Relaxed structures from a DFT study of interstitial O near the interface of GeO2 on Ge(001)

They can include metastable forms and reference structures, such as a clean host or a free molecule. Learned potentials proposed many of the starting structures, and made any amorphous part.

A periodic cell (Ge124H6O64), relaxed in r2SCAN:
194
Lattice="11.3532 0 0 0 11.3532 0 0.4811 -0.3806 28.5721" pbc="T T T"
H 4.333 9.254 0.045
O 4.993 4.805 0.081
O 5.768 0.557 0.592
O 3.153 2.789 0.791
O 8.562 8.203 0.766
H 11.133 5.404 1.006
Ge 7.201 1.354 1.302
Ge 2.014 7.42 1.271
Ge 9.744 9.449 1.289
Ge 1.953 1.625 1.422
Ge 4.264 3.998 1.481
Ge 10.168 4.337 1.518
Ge 3.849 9.145 1.472
Ge 7.437 7.088 1.642
Ge 0.175 8.373 2.639
Ge 8.586 11.163 2.628
Ge 0.165 2.723 2.739
Ge 2.924 5.598 2.711
Ge 3.037 11.156 2.687
Ge 5.901 2.774 2.815
Ge 5.72 8.33 2.841
Ge 8.728 5.574 3.012
Ge 4.475 1.234 4.137
Ge 10.051 1.234 4.066
Ge 1.506 9.855 4.127
Ge 1.537 4.171 4.174
Ge 4.383 6.858 4.237
Ge 7.173 9.836 4.155
Ge 7.245 4.149 4.304
Ge 10.203 7.022 4.255
Ge 3.008 2.702 5.515
Ge 2.941 8.364 5.527
Ge 8.688 2.659 5.58
Ge 8.663 8.434 5.556
Ge 5.835 11.23 5.639
Ge 11.443 11.228 5.568
Ge 5.801 5.526 5.702
Ge 0.186 5.551 5.671
Ge 1.551 1.302 6.938
Ge 4.391 9.74 6.949
Ge 7.262 1.289 7.044
Ge 4.383 4.08 7.05
Ge 10.083 4.102 7.012
Ge 7.265 7.004 7.008
Ge 10.05 9.823 7.032
Ge 1.595 6.976 7.054
Ge 2.944 11.152 8.292
Ge 0.167 2.705 8.423
Ge 8.655 5.545 8.404
Ge 5.838 8.406 8.436
Ge 11.476 8.372 8.428
Ge 5.817 2.686 8.455
Ge 3.012 5.553 8.468
Ge 8.655 11.235 8.476
Ge 4.344 1.171 9.711
Ge 7.244 4.152 9.841
Ge 1.563 9.797 9.806
Ge 10.099 1.297 9.867
Ge 1.55 4.152 9.863
Ge 4.447 6.982 9.877
Ge 10.055 6.957 9.859
Ge 7.219 9.841 9.909
Ge 2.793 2.424 11.088
Ge 8.701 2.782 11.245
Ge 3.022 8.444 11.247
Ge 11.46 11.133 11.243
Ge 5.749 -0.078 11.286
Ge 5.894 5.594 11.288
Ge 11.493 5.568 11.288
Ge 8.649 8.388 11.293
O 4.003 2.894 12.297
Ge 7.187 1.432 12.599
Ge 1.607 7.016 12.631
Ge 1.492 1.137 12.682
Ge 10.104 4.156 12.74
Ge 7.255 6.997 12.734
Ge 10.096 9.764 12.695
Ge 4.385 9.844 12.764
Ge 4.719 4.344 13.018
Ge 8.625 -0.027 13.875
Ge 11.574 2.674 14.063
Ge 2.996 5.672 14.125
Ge 0.26 8.388 14.135
Ge 3.004 -0.083 14.248
Ge 8.711 5.624 14.163
Ge 5.793 8.391 14.155
Ge 6.06 2.789 14.336
Ge 7.338 9.87 15.322
Ge 10.067 1.253 15.374
Ge 1.681 4.104 15.444
Ge 4.559 1.297 15.645
Ge 10.22 6.952 15.573
Ge 7.427 4.236 15.73
Ge 4.295 7.067 15.666
Ge 1.595 9.798 15.729
Ge 9.195 8.937 16.574
Ge 10.911 10.768 16.711
Ge 6.053 -0.204 16.9
Ge 9.094 2.905 16.888
Ge 3.371 3.051 16.917
Ge 11.454 5.259 16.876
Ge 5.678 5.495 16.92
Ge 2.986 8.452 17.328
O 10.369 3.979 17.448
O 4.524 4.274 17.523
H 6.949 0.661 17.788
H 0.76 5.737 18.149
O 6.37 6.487 18.228
O 8.435 8.818 18.186
O 10.813 0.174 18.331
O 8.525 2.172 18.404
O 2.533 2.513 18.384
Ge 4.743 9.77 18.419
O 2.152 7.488 18.643
O 3.992 -0.212 19.258
O 10.72 7.521 19.367
O 6.738 3.917 19.58
Ge 9.227 8.414 19.687
O 5.542 8.802 19.688
O 1.126 9.791 19.708
Ge 6.373 7.267 19.795
Ge 0.992 8.053 19.841
Ge 8.251 3.051 19.88
Ge 11.079 10.831 19.901
Ge 2.611 3.001 20.058
O 9.606 4.08 20.235
O 3.851 4.205 20.303
O 1.12 3.805 20.449
O 7.986 7.493 20.483
O 9.727 9.879 20.516
Ge 5.51 4.444 20.738
Ge 3.974 0.272 20.923
O 11.469 0.791 20.945
O 5.657 6.17 20.974
O 2.851 1.595 21.064
O 8.042 1.95 21.217
Ge 10.969 3.943 21.316
O 5.595 0.747 21.37
O 1.275 7.649 21.519
O 3.507 10.256 21.89
O 10.916 5.476 22.1
Ge 6.564 1.961 22.156
O 5.878 3.575 22.213
Ge 11.229 1.13 22.642
O 10.711 2.793 22.599
O 5.7 8.444 22.587
Ge 0.448 6.774 22.805
O 10.042 0.027 23.233
Ge 4.426 9.525 23.177
O 3.414 2.832 23.606
O 10.466 7.595 23.639
O 1.283 0.983 23.674
O 7.722 6.453 23.711
O 6.964 1.572 23.791
Ge 6.131 7.206 23.781
O 1.722 6.273 23.901
H 3.927 3.546 24.003
O 4.689 6.17 23.971
O 3.233 8.651 24.106
O 5.019 10.852 24.152
Ge 2.105 2.23 24.586
Ge 9.256 6.748 24.616
Ge 3.203 6.964 24.559
O 7.92 10.382 24.617
Ge 6.554 0.121 24.664
Ge 9.521 -0.253 24.887
O 1.005 3.55 24.884
O 10.053 5.26 25.098
O 6.045 8.262 25.191
O 10.473 9.801 25.539
H 9.506 0.995 25.743
O 2.805 1.501 26.012
Ge 11.243 4.314 25.971
O 8.75 7.64 26.051
O 6.41 0.674 26.318
O 3.096 6.732 26.292
Ge 7.103 8.015 26.547
O 1.698 10.166 26.46
O 10.381 3.007 26.776
O 11.792 7.72 26.877
Ge 11.515 9.44 26.865
Ge 2.648 0.133 27.067
O 0.865 5.105 27.203
O 6.392 6.598 27.272
Ge 1.728 6.636 27.413
O 6.915 9.451 27.529
O 4.185 10.747 27.467
O 8.11 4.337 27.631
Ge 5.924 10.922 27.567
Ge 9.348 3.212 28.194
Ge 6.938 5.39 28.423
O 10.796 9.9 28.399
O 1.756 0.628 28.49
O 8.594 1.637 28.5

A periodic cell (Ge124H6O64, charge -2), relaxed in r2SCAN:
194
Lattice="11.3532 0 0 0 11.3532 0 0.4811 -0.3806 28.5721" pbc="T T T"
O 5.053 4.846 0.118
H 4.382 9.275 0.07
O 5.779 0.572 0.583
O 3.207 2.859 0.753
O 8.639 8.236 0.75
H 11.13 5.423 0.965
Ge 7.212 1.374 1.308
Ge 2.043 7.439 1.273
Ge 9.806 9.48 1.317
Ge 2.027 1.694 1.434
Ge 4.303 4.044 1.509
Ge 10.175 4.364 1.514
Ge 3.88 9.16 1.498
Ge 7.519 7.141 1.67
Ge 8.614 11.189 2.639
Ge 0.172 2.744 2.698
Ge 2.951 5.634 2.738
Ge 0.222 8.395 2.665
Ge 3.081 11.193 2.679
Ge 5.927 2.795 2.836
Ge 5.77 8.354 2.843
Ge 8.78 5.605 3.036
Ge 10.091 1.265 4.069
Ge 1.511 4.203 4.141
Ge 1.558 9.893 4.133
Ge 4.502 1.254 4.157
Ge 7.206 9.857 4.176
Ge 7.286 4.175 4.312
Ge 4.436 6.899 4.26
Ge 10.25 7.057 4.293
Ge 2.943 2.693 5.431
Ge 8.744 2.697 5.59
Ge 2.992 8.412 5.554
Ge 8.673 8.444 5.575
Ge 0.112 11.237 5.57
Ge 5.818 5.515 5.715
Ge 0.245 5.592 5.704
Ge 5.878 11.259 5.667
Ge 4.298 4.044 6.935
Ge 1.565 1.306 6.955
Ge 10.143 4.138 7.038
Ge 7.277 7.003 7.03
Ge 4.421 9.801 7.013
Ge 10.084 9.831 7.05
Ge 7.349 1.304 7.058
Ge 1.679 7.009 7.102
Ge 5.577 2.471 8.243
Ge 0.212 2.725 8.445
Ge 8.742 5.606 8.412
Ge 0.164 8.386 8.441
Ge 2.906 11.157 8.374
Ge 8.712 -0.11 8.512
Ge 3.071 5.525 8.484
Ge 5.856 8.407 8.458
O 6.02 3.705 9.448
Ge 4.306 1.151 9.818
Ge 10.164 1.317 9.899
Ge 1.616 4.138 9.9
Ge 4.502 6.96 9.914
Ge 10.127 6.989 9.876
Ge 1.565 9.786 9.857
Ge 7.27 9.82 9.911
Ge 7.481 4.451 10.126
Ge 0.23 -0.12 11.303
Ge 5.782 -0.136 11.277
Ge 3.074 2.709 11.277
Ge 8.775 2.778 11.304
Ge 11.529 5.56 11.296
Ge 3.044 8.419 11.265
Ge 8.702 8.397 11.319
Ge 5.937 5.716 11.482
Ge 7.202 1.398 12.573
Ge 1.676 1.287 12.731
Ge 4.477 4.164 12.734
Ge 1.612 7.009 12.664
Ge 10.155 9.821 12.71
Ge 10.155 4.166 12.793
Ge 4.401 9.834 12.797
Ge 7.299 7.111 12.889
Ge 8.625 -0.03 13.9
Ge 0.259 2.683 14.115
Ge 2.989 5.585 14.09
Ge 5.863 2.717 14.163
Ge 8.708 5.607 14.202
Ge 0.244 8.38 14.157
Ge 2.991 -0.13 14.279
Ge 5.781 8.439 14.254
Ge 10.089 1.24 15.38
Ge 7.319 9.929 15.394
Ge 1.646 4.131 15.524
Ge 7.284 4.156 15.589
Ge 10.203 6.957 15.608
Ge 4.518 1.259 15.661
Ge 4.275 7.008 15.65
Ge 1.577 9.758 15.769
Ge 9.168 8.94 16.602
Ge 10.898 10.751 16.741
Ge 8.972 2.865 16.803
Ge 3.345 3.033 16.927
Ge 11.364 5.252 16.931
Ge 5.648 5.44 16.898
Ge 6.003 -0.192 16.971
Ge 2.909 8.314 17.32
O 10.131 4.058 17.384
O 4.509 4.235 17.569
H 6.809 0.667 17.942
O 6.409 6.401 18.206
O 8.406 8.802 18.219
H 0.61 5.629 18.268
O 10.787 0.161 18.367
O 8.481 2.133 18.357
O 2.534 2.447 18.401
Ge 4.664 9.684 18.375
O 2.117 7.393 18.718
O 3.9 11.035 19.256
O 10.671 7.476 19.433
O 6.705 3.856 19.562
O 5.492 8.727 19.648
Ge 9.187 8.388 19.718
O 1.081 9.739 19.715
Ge 8.227 3 19.836
Ge 6.349 7.211 19.757
Ge 0.954 8.001 19.874
Ge 11.048 10.792 19.922
Ge 2.589 2.943 20.067
O 9.576 4.027 20.234
O 3.807 4.164 20.335
O 1.082 3.723 20.451
O 7.937 7.465 20.498
O 9.692 9.853 20.55
Ge 5.482 4.393 20.716
Ge 3.939 0.199 20.904
O 5.631 6.117 20.945
O 11.469 0.739 20.975
O 2.845 1.542 21.078
O 8.019 1.883 21.166
O 5.571 0.674 21.33
Ge 10.937 3.895 21.317
O 1.242 7.646 21.564
O 3.469 10.212 21.911
Ge 6.542 1.894 22.106
O 10.907 5.44 22.08
O 5.862 3.509 22.183
O 10.671 2.753 22.607
O 5.672 8.41 22.586
Ge 11.222 1.1 22.663
Ge 0.424 6.732 22.818
Ge 4.399 9.484 23.188
O 10.04 -0.001 23.265
O 3.382 2.857 23.575
O 10.438 7.561 23.633
O 1.286 0.974 23.682
O 6.947 1.518 23.745
O 7.699 6.419 23.699
Ge 6.11 7.173 23.776
O 1.703 6.219 23.901
H 3.922 3.547 23.979
O 4.675 6.127 23.953
O 3.214 8.601 24.119
O 4.999 10.816 24.152
Ge 2.103 2.235 24.582
Ge 9.228 6.716 24.61
Ge 3.186 6.909 24.56
O 7.901 10.353 24.612
Ge 6.534 0.092 24.655
Ge 9.494 -0.273 24.911
O 0.973 3.528 24.869
O 10.022 5.22 25.057
O 6.027 8.226 25.186
O 10.435 9.787 25.58
H 9.454 0.982 25.756
O 2.845 1.537 25.999
Ge 11.214 4.297 25.96
O 8.732 7.615 26.037
O 6.4 0.681 26.295
O 3.103 6.649 26.281
O 1.673 10.27 26.406
Ge 7.094 8.018 26.545
O 10.358 2.994 26.769
O 0.508 7.749 26.784
Ge 11.547 9.457 26.861
Ge 2.667 0.175 27.071
O 0.816 5.117 27.174
O 6.393 6.631 27.319
Ge 1.728 6.623 27.415
O 4.193 10.744 27.428
O 6.945 9.485 27.482
O 8.13 4.383 27.612
Ge 5.929 10.936 27.565
Ge 9.342 3.238 28.2
O 10.892 9.906 28.419
O 1.813 0.68 28.501
O 8.57 1.668 28.484
Ge 6.992 5.435 28.465

A periodic cell (Ge124H6O64), relaxed in r2SCAN:
194
Lattice="11.3532 0 0 0 11.3532 0 0.4811 -0.3806 28.5721" pbc="T T T"
H 4.367 9.257 0.039
O 5.044 4.78 0.076
O 5.806 0.547 0.58
O 3.181 2.802 0.807
O 8.595 8.203 0.773
H 11.168 5.398 1.009
Ge 7.235 1.348 1.294
Ge 2.047 7.416 1.265
Ge 9.78 9.447 1.293
Ge 1.99 1.624 1.428
Ge 4.309 4.001 1.487
Ge 10.203 4.326 1.51
Ge 3.881 9.143 1.466
Ge 7.472 7.077 1.637
Ge 0.214 8.373 2.64
Ge 8.626 11.165 2.627
Ge 0.202 2.721 2.74
Ge 2.976 5.613 2.714
Ge 3.075 11.152 2.688
Ge 5.94 2.764 2.812
Ge 5.752 8.32 2.831
Ge 8.764 5.563 3.005
Ge 4.519 1.226 4.135
Ge 10.093 1.233 4.072
Ge 7.211 9.82 4.134
Ge 1.543 9.855 4.135
Ge 1.594 4.17 4.155
Ge 10.241 7.012 4.242
Ge 7.281 4.143 4.301
Ge 4.411 6.887 4.262
Ge 3.05 2.696 5.508
Ge 8.702 8.428 5.542
Ge 8.732 2.661 5.581
Ge 0.255 5.556 5.641
Ge 2.976 8.402 5.575
Ge 0.133 11.23 5.579
Ge 5.878 11.204 5.621
Ge 5.83 5.523 5.692
Ge 1.601 1.309 6.949
Ge 7.307 1.25 7.013
Ge 4.41 4.082 7.044
Ge 10.165 4.112 6.975
Ge 7.286 7.01 6.986
Ge 4.421 9.804 7.009
Ge 10.086 9.811 7.025
Ge 1.618 6.982 7.067
Ge 8.746 5.577 8.328
Ge 2.997 -0.107 8.4
Ge 5.849 2.642 8.396
Ge 0.214 2.703 8.419
Ge 5.867 8.407 8.434
Ge 3.018 5.536 8.474
Ge 0.15 8.385 8.454
Ge 8.702 11.215 8.476
Ge 7.546 3.906 9.61
Ge 1.621 9.796 9.835
Ge 10.242 1.199 9.853
Ge 4.4 1.3 9.857
Ge 1.572 4.132 9.89
Ge 4.439 6.996 9.858
Ge 10.061 6.968 9.872
Ge 7.245 9.829 9.897
O 6.872 4.657 11.06
Ge 8.852 2.641 11.197
Ge 5.779 -0.114 11.289
Ge 3.011 2.736 11.313
Ge 11.49 5.564 11.283
Ge 3.032 8.423 11.279
Ge 8.637 8.392 11.32
Ge 0.255 11.163 11.298
Ge 5.623 5.786 11.598
Ge 7.196 1.435 12.542
Ge 1.611 1.281 12.727
Ge 10.063 4.171 12.717
Ge 1.556 7.023 12.658
Ge 10.102 9.824 12.696
Ge 4.367 9.867 12.791
Ge 4.275 4.196 12.852
Ge 7.18 7.127 12.871
Ge 8.599 0.009 13.889
Ge 11.541 2.724 14.083
Ge 5.823 2.764 14.122
Ge 11.552 8.406 14.141
Ge 2.848 5.635 14.195
Ge 8.63 5.62 14.159
Ge 2.968 -0.083 14.287
Ge 5.753 8.504 14.278
Ge 10.054 1.273 15.374
Ge 7.304 9.983 15.403
Ge 1.538 4.13 15.577
Ge 7.218 4.18 15.57
Ge 10.144 6.979 15.569
Ge 4.505 1.305 15.65
Ge 4.24 7.058 15.657
Ge 1.539 9.796 15.735
Ge 9.147 8.972 16.591
Ge 10.875 10.789 16.733
Ge 8.9 2.888 16.787
Ge 3.307 3.059 16.934
Ge 5.613 5.484 16.899
Ge 5.994 -0.131 16.978
Ge 11.269 5.287 16.952
Ge 2.926 8.426 17.303
O 9.963 4.166 17.356
O 4.45 4.29 17.541
H 6.791 0.74 17.942
O 6.382 6.441 18.195
O 8.39 8.841 18.204
O 8.45 2.142 18.338
H 0.491 5.649 18.3
O 10.801 0.188 18.356
O 2.539 2.45 18.413
Ge 4.679 9.746 18.406
O 2.067 7.447 18.589
O 3.917 11.09 19.278
O 10.662 7.518 19.378
O 6.735 3.9 19.562
Ge 9.181 8.424 19.701
O 5.485 8.752 19.65
O 1.095 9.761 19.7
Ge 8.243 3.016 19.829
Ge 6.346 7.233 19.76
Ge 0.948 8.023 19.821
Ge 11.063 10.817 19.915
Ge 2.609 2.961 20.081
O 9.63 4 20.192
O 3.846 4.166 20.317
O 1.118 3.769 20.463
O 7.941 7.49 20.479
O 9.699 9.883 20.53
Ge 5.511 4.41 20.727
Ge 3.955 0.234 20.937
O 5.638 6.139 20.947
O 11.487 0.762 20.965
O 2.847 1.566 21.1
O 8.039 1.904 21.161
O 5.589 0.705 21.345
Ge 10.96 3.898 21.317
O 1.263 7.601 21.488
O 3.493 10.228 21.917
Ge 6.573 1.916 22.119
O 10.892 5.442 22.083
O 5.896 3.534 22.195
O 10.704 2.763 22.614
O 5.694 8.415 22.581
Ge 11.239 1.105 22.66
Ge 0.439 6.736 22.782
O 10.055 -0.005 23.244
Ge 4.427 9.493 23.189
O 3.434 2.814 23.602
O 10.463 7.569 23.615
O 1.289 0.971 23.697
O 7.723 6.422 23.698
O 6.99 1.523 23.751
Ge 6.131 7.174 23.768
O 1.718 6.245 23.876
H 3.952 3.526 23.996
O 4.69 6.134 23.952
O 3.237 8.616 24.119
O 5.03 10.821 24.158
Ge 3.202 6.922 24.543
Ge 6.57 0.092 24.65
Ge 2.125 2.224 24.588
Ge 9.258 6.723 24.6
O 7.931 10.345 24.62
Ge 9.53 -0.287 24.895
O 1.036 3.555 24.878
O 10.066 5.241 25.083
O 6.045 8.227 25.18
O 10.491 9.772 25.544
H 9.507 0.96 25.753
O 2.828 1.507 26.018
Ge 11.259 4.303 25.961
O 8.757 7.618 26.033
O 6.433 0.666 26.298
O 3.105 6.675 26.274
Ge 7.112 8 26.53
O 1.719 10.176 26.455
O 10.406 2.987 26.761
O 0.475 7.715 26.877
Ge 11.545 9.433 26.866
Ge 2.673 0.135 27.069
O 0.859 5.096 27.208
O 6.409 6.589 27.276
Ge 1.748 6.614 27.411
O 6.932 9.442 27.506
O 4.211 10.749 27.466
O 8.156 4.34 27.618
Ge 5.951 10.918 27.555
Ge 9.382 3.203 28.183
Ge 6.977 5.382 28.416
O 10.83 9.896 28.401
O 1.791 0.629 28.496
O 8.62 1.633 28.488

A periodic cell (Ge124H6O64), relaxed in r2SCAN:
194
Lattice="11.3532 0 0 0 11.3532 0 0.4811 -0.3806 28.5721" pbc="T T T"
H 4.339 9.247 0.045
O 4.981 4.816 0.099
O 5.769 0.552 0.578
O 3.147 2.797 0.813
O 8.564 8.202 0.777
H 11.123 5.394 0.996
Ge 7.198 1.347 1.298
Ge 2.015 7.412 1.275
Ge 9.746 9.448 1.303
Ge 1.95 1.623 1.428
Ge 4.262 4.004 1.502
Ge 10.142 4.338 1.499
Ge 3.847 9.137 1.469
Ge 7.439 7.083 1.647
Ge 0.18 8.371 2.65
Ge 8.578 11.16 2.639
Ge 0.128 2.716 2.705
Ge 2.922 5.606 2.733
Ge 3.038 11.145 2.688
Ge 5.904 2.767 2.817
Ge 5.713 8.318 2.843
Ge 8.732 5.575 3.021
Ge 4.471 1.225 4.131
Ge 10.049 1.233 4.073
Ge 1.477 4.175 4.129
Ge 1.512 9.849 4.143
Ge 7.16 9.825 4.157
Ge 7.249 4.144 4.306
Ge 4.384 6.867 4.269
Ge 10.204 7.028 4.269
Ge 2.923 2.68 5.426
Ge 8.709 2.676 5.591
Ge 2.953 8.384 5.572
Ge 8.651 8.429 5.57
Ge 5.838 11.229 5.648
Ge 11.438 11.22 5.576
Ge 5.795 5.496 5.713
Ge 0.2 5.567 5.683
Ge 1.544 1.295 6.947
Ge 4.275 4.03 6.932
Ge 7.312 1.268 7.037
Ge 10.111 4.119 7.032
Ge 7.255 6.992 7.019
Ge 4.391 9.782 7.009
Ge 10.055 9.814 7.049
Ge 1.623 6.971 7.093
Ge 5.566 2.468 8.249
Ge 0.198 2.72 8.438
Ge 8.728 5.609 8.405
Ge 5.846 8.404 8.449
Ge 2.896 11.159 8.371
Ge 8.692 -0.115 8.512
Ge 3.051 5.519 8.486
Ge 0.144 8.382 8.453
O 6.007 3.71 9.438
Ge 4.29 1.147 9.82
Ge 1.557 9.786 9.85
Ge 10.15 1.317 9.89
Ge 1.599 4.127 9.898
Ge 4.492 6.961 9.902
Ge 10.105 6.984 9.882
Ge 7.251 9.816 9.906
Ge 7.47 4.447 10.114
Ge 0.228 -0.112 11.292
Ge 5.782 -0.123 11.278
Ge 3.072 2.718 11.28
Ge 8.781 2.79 11.306
Ge 11.527 5.566 11.297
Ge 3.043 8.426 11.259
Ge 8.697 8.415 11.324
Ge 5.932 5.725 11.471
Ge 7.205 1.413 12.568
Ge 1.665 1.293 12.722
Ge 4.479 4.175 12.727
Ge 1.614 7.016 12.656
Ge 10.158 9.837 12.702
Ge 10.153 4.181 12.796
Ge 4.397 9.844 12.786
Ge 7.288 7.114 12.879
Ge 8.642 -0.004 13.89
Ge 0.269 2.709 14.118
Ge 3.003 5.608 14.089
Ge 0.257 8.402 14.144
Ge 5.876 2.743 14.159
Ge 8.719 5.636 14.209
Ge 3.01 -0.094 14.281
Ge 5.8 8.468 14.255
Ge 10.096 1.266 15.374
Ge 7.347 9.953 15.387
Ge 1.667 4.148 15.522
Ge 7.289 4.184 15.585
Ge 4.295 7.029 15.643
Ge 10.222 6.99 15.607
Ge 4.54 1.287 15.668
Ge 1.585 9.795 15.742
Ge 9.191 8.972 16.6
Ge 10.916 10.786 16.737
Ge 8.981 2.896 16.793
Ge 3.364 3.058 16.939
Ge 11.392 5.283 16.929
Ge 5.67 5.472 16.907
Ge 6.044 -0.158 16.968
O 10.136 4.106 17.333
Ge 2.972 8.408 17.297
O 4.525 4.266 17.558
H 6.861 0.712 17.917
O 6.42 6.45 18.197
O 8.425 8.847 18.208
O 8.495 2.163 18.338
H 0.62 5.628 18.28
O 10.825 0.183 18.36
O 2.543 2.482 18.403
Ge 4.723 9.734 18.401
O 2.116 7.45 18.602
O 3.95 11.084 19.258
O 10.699 7.511 19.361
O 6.752 3.901 19.561
Ge 9.218 8.413 19.7
O 5.524 8.753 19.658
O 1.126 9.76 19.698
Ge 8.262 3.022 19.832
Ge 6.38 7.231 19.767
Ge 0.98 8.023 19.822
Ge 11.091 10.812 19.918
Ge 2.622 2.97 20.078
O 9.642 4.018 20.192
O 3.858 4.176 20.317
O 1.135 3.773 20.479
O 7.979 7.48 20.48
O 9.736 9.867 20.538
Ge 5.525 4.411 20.724
Ge 3.974 0.23 20.918
O 5.663 6.138 20.948
O 11.503 0.757 20.97
O 2.871 1.565 21.081
O 8.053 1.905 21.158
O 5.607 0.698 21.335
Ge 10.97 3.904 21.32
O 1.268 7.604 21.496
O 3.501 10.225 21.896
Ge 6.584 1.912 22.114
O 10.895 5.444 22.092
O 5.902 3.527 22.189
O 10.699 2.762 22.606
O 5.69 8.414 22.581
Ge 11.237 1.104 22.661
Ge 0.436 6.743 22.789
O 10.052 -0.004 23.247
Ge 4.423 9.496 23.179
O 3.414 2.832 23.608
O 10.457 7.573 23.62
O 1.289 0.971 23.694
O 6.992 1.522 23.748
O 7.715 6.427 23.703
Ge 6.123 7.178 23.774
O 1.711 6.251 23.888
H 3.93 3.545 24.005
O 4.681 6.141 23.964
O 3.23 8.625 24.111
O 5.022 10.828 24.143
Ge 6.561 0.094 24.647
Ge 2.111 2.227 24.594
Ge 9.249 6.73 24.605
Ge 3.193 6.934 24.552
O 7.922 10.347 24.619
Ge 9.52 -0.283 24.896
O 1.004 3.541 24.887
O 10.052 5.247 25.089
O 6.037 8.236 25.182
O 10.468 9.772 25.555
H 9.499 0.966 25.752
O 2.816 1.503 26.021
Ge 11.237 4.303 25.97
O 8.741 7.617 26.043
O 6.413 0.667 26.295
O 3.089 6.697 26.284
Ge 7.097 8.005 26.538
O 1.694 10.17 26.457
O 10.365 3 26.769
O 11.801 7.713 26.891
Ge 11.521 9.432 26.878
Ge 2.654 0.127 27.067
O 0.852 5.093 27.207
O 6.379 6.603 27.285
Ge 1.729 6.617 27.417
O 6.918 9.448 27.511
O 4.191 10.736 27.454
O 8.079 4.325 27.612
Ge 5.929 10.919 27.551
Ge 9.324 3.211 28.179
Ge 6.931 5.389 28.426
O 10.805 9.896 28.413
O 1.768 0.62 28.492
O 8.588 1.631 28.494
